Calculated properties

| Crystal | Symmetry | Case | Theory | Remark | Surface energy [J/m²] |
|---|---|---|---|---|---|
| Ni3CuSn3 | Cm | (010) facet, thickness t = 6.1 Å | r²SCAN | - | 1.08 |
| GeSiO4 | Cmmm | (010) surface, 12.3 Å film | rigid-ion Morse (force field) | - | 1.85 |
| ZnAlSbTe | R3m | (11-20) surface, 6.5 Å film | GGA-PBEsol | - | 0.51 |
| TiW2NbO8 | Cmm2 | (010) facet, thickness t = 3.4 Å | PET-OMat-S (machine-learned potential) | - | 0.93 |
| TaNbC2 | I41/amd | (001) surface, 4.4 Å film | r²SCAN | - | 1.75 |
| GdPdSb | P6_3mc | (10-10) facet, thickness t = 3.9 Å | GGA-PBEsol | - | 1.30 |
| InBiTe2 | R-3m | (11-20) facet, thickness t = 4.5 Å | HSE | doubtful: it includes the strain energy of another functional's geometry | 0.20 |
| NbW2Mo3 | Cmmm | (010) facet, thickness t = 9.5 Å | r²SCAN | - | 4.20 |
| CaNbO3 | R3c | (11-20) surface, 5.6 Å film | r²SCAN | - | 1.28 |
| CaVGe3 | P6_3/mmc | (11-20) facet, thickness t = 6.1 Å | HISS | doubtful: it includes the strain energy of another functional's geometry | 1.43 |
| Pt8Ag | P-31m | (0001) facet, thickness t = 20.4 Å | DFT-LDA | doubtful: it includes the strain energy of another functional's geometry | 1.97 |
| Fe3Al2 | Fdd2 | (010) facet, thickness t = 12.3 Å | MEAM (force field) | doubtful: the cells may differ in a second way, such as a distortion that only some of them made, so their differences needn't come from the stated change | 1.89 |